1. TmAuAl2 in Cmcm, (010) surface: RPBE ΔE_CO* (RPBE) -1.15 eV
2. Hf3GaN in Cmcm, (0 1 0) face: RPBE ΔE_CO* (RPBE) -2.60 eV